DFT results

crystal, system, method, remark, result
the reaction AlClI3* → AlClI2* + I* on Al-terminated γ-TiAl(110), -, harmonic transition-state theory on r2SCAN+rVV10//rev-vdW-DF2, "the same calculation in rev-vdW-DF2 missed its lab check on barriers; only an estimate, as no saddle converged; the slab's lower magnetic state isn't used", "log10 of the reverse rate coefficient in s⁻¹ per surface site at 300 °C, for unit coverages of the reacting species 5.1"
reaction Rh(EtCp)(CO)2* + O* → Rh(cyclo[C(CHCH3)CHCHCHCH])(CO)2* + OH* on Rh(111), -, harmonic transition-state theory on rev-vdW-DF2, "this method missed its lab check on barriers; a ligand is bound by another atom than usual; the barrier may be too low, as DFT didn't follow the whole path", "log10 of the reverse rate coefficient in s⁻¹ per surface site at 300 °C, for unit coverages of the reacting species 1.7"
elementary step CHCHCHCC* + * → C2H2* + CHCC* on Si-terminated NbSi2(10-12), -, harmonic transition-state theory on r2SCAN+rVV10//rev-vdW-DF2, "the same calculation in rev-vdW-DF2 missed its lab check on barriers; the surface itself rearranges; the barrier may be far too high, as the path may not begin at the reactant's lowest pose", "log10 of the reverse rate coefficient in s⁻¹ per surface site at 300 °C, for unit coverages of the reacting species -1.0"
dissociation step *CCN → *CN + *C on the Si-terminated (111) facet of CoSi2, -, harmonic transition-state theory on r2SCAN+rVV10//rev-vdW-DF2, the same calculation in rev-vdW-DF2 missed its lab check on barriers; the surface itself rearranges, "log10 of the reverse rate coefficient in s⁻¹ per surface site at 300 °C, for unit coverages of the reacting species 9.5"
"SiCl3F* → SiCl3* + F* on C49 TiSi2(021) (Si-terminated, a < c < b setting)", -, harmonic transition-state theory on RPBE//rev-vdW-DF2, DFT didn't follow the whole path, "log10 of the reverse rate coefficient in s⁻¹ per surface site at 300 °C, for unit coverages of the reacting species 3.7; log10 of the reaction probability per incident gas molecule at 300 °C -13.6"
surface step TiHF3* + H* ⟶ TiF3* + H2* on Al3Ti(110) terminated by Al, -, harmonic transition-state theory on r2SCAN+rVV10//rev-vdW-DF2, "the same calculation in rev-vdW-DF2 missed its lab check on barriers; may include the slab's own magnetism; the saddle is only one stage's, and another may be higher; DFT didn't follow the whole path", "log10 of the reverse rate coefficient in s⁻¹ per surface site at 300 °C, for unit coverages of the reacting species 8.5"
the reaction Al(CH3)3* + RuCl2(CO)3* → Al(CH3)3Cl* + RuCl(CO)3* on Ru(0001), -, harmonic transition-state theory on optB88-vdW//rev-vdW-DF2, "the same calculation in rev-vdW-DF2 missed its lab check on barriers; a bond is so stretched that an adsorbate may be little more than its pieces; only an estimate, as no saddle converged; further bonds break past the saddle", "log10 of the reverse rate coefficient in s⁻¹ per surface site at 300 °C, for unit coverages of the reacting species 0.5"
P2* → 2 P* on Mo(110), -, harmonic transition-state theory on RPBE//rev-vdW-DF2, no saddle was found on the path, "log10 of the reverse rate coefficient in s⁻¹ per surface site at 300 °C, for unit coverages of the reacting species 1.1"
the reaction MoI4* + Si* → MoI3* + SiI* on Si-terminated tetragonal MoSi2(112), -, harmonic transition-state theory on optB88-vdW//rev-vdW-DF2, "the same calculation in rev-vdW-DF2 missed its lab check on barriers; the surface itself rearranges; a lower path, on which other bonds change too, may exist", "log10 of the reverse rate coefficient in s⁻¹ per surface site at 300 °C, for unit coverages of the reacting species -5.9"
reaction HCl* + O* → OH* + Cl* on Al-terminated θ-CuAl2(001) precovered with 13.7 O per nm², cell cross-section 1.46 nm^2, harmonic transition-state theory on rev-vdW-DF2, "this method missed its lab check on clean surfaces' barriers; the surface itself rearranges; the layer rearranges into a lower form than its reference; the layer has a lower arrangement that the search missed; the layer rearranges into a higher form than its reference, and a lower one may exist; may include a further rebuilding of the surface; the path may rise further; only an estimate, as no saddle converged; may be too fast, as any rise to the separated fragments isn't counted", "log10 of the reverse rate coefficient in s⁻¹ per surface site at 300 °C, for unit coverages of the reacting species -8.5"
reaction ZrI4* + SiCl3* → ZrI3* + SiCl3I* on Si-terminated ZrSi2(021) (axes c < a < b), -, harmonic transition-state theory on RPBE//rev-vdW-DF2, "close to its periodic image, so may depend on the cell's size; a lower minimum than the products' lies just after the saddle", "log10 of the reverse rate coefficient in s⁻¹ per surface site at 300 °C, for unit coverages of the reacting species 4.9"
elementary step *WO2Cl2 + *AlH3 → *AlH3Cl + *WO2Cl on the W(110) surface, -, harmonic transition-state theory on RPBE//rev-vdW-DF2, -, "log10 of the reverse rate coefficient in s⁻¹ per surface site at 300 °C, for unit coverages of the reacting species -7.0"
reaction Co(EtCp)* + H* → Co* + EtCpH* on Al/Co-terminated CoAl(110), EtCpH: 1-ethylcyclopentadiene, harmonic transition-state theory on RPBE//rev-vdW-DF2, "may include the slab's own magnetism; the program warned about an electronic state; the saddle is only one stage's, and another may be higher; DFT didn't follow the whole path", "log10 of the reverse rate coefficient in s⁻¹ per surface site at 300 °C, for unit coverages of the reacting species 4.0"
*O3 → *O2 + *O on Ir(111) predosed with oxygen to 5.8 atoms nm⁻², cell cross-section 1.03 nm^2, harmonic transition-state theory on rev-vdW-DF2, this method missed its lab check on clean surfaces' barriers; no saddle was found on the path, "log10 of the reverse rate coefficient in s⁻¹ per surface site at 300 °C, for unit coverages of the reacting species -1.4; base-10 logarithm of the reaction probability per incident gas molecule at 300 °C, if not blocked by the layer 0.0"
the reaction SiI3OH* → SiI3* + OH* on Si-terminated tetragonal WSi2(112), -, harmonic transition-state theory on RPBE//rev-vdW-DF2, "a lower path, on which other bonds change too, may exist; only an estimate, as no saddle converged; further bonds break past the saddle", "log10 of the reverse rate coefficient in s⁻¹ per surface site at 300 °C, for unit coverages of the reacting species -3.1; log10 of the reaction probability per incident gas molecule at 300 °C -11.5"
"decomposition SiClF3* → SiF3* + Cl* over Ni-terminated δ-Ni2Si(100), indexed with b < a < c", -, harmonic transition-state theory on RPBE//rev-vdW-DF2, -, "log10 of the reverse rate coefficient in s⁻¹ per surface site at 300 °C, for unit coverages of the reacting species 1.8; log10 of the reaction probability per incident gas molecule at 300 °C -9.7"